Computed values

| formula | space group | theory | remark | ΔE$_{mix}$ vs. P4/mmm Fe$_{3}$Pt$_{2}$Pd and P4/mmm Fe$_{3}$Pt$_{2}$Ni [meV per atom] |
|---|---|---|---|---|
| Fe$_{6}$Pt$_{4}$NiPd | I4/mmm | HSE06 | doubtful: the reference from which the result counts may be unsound | 8.343 |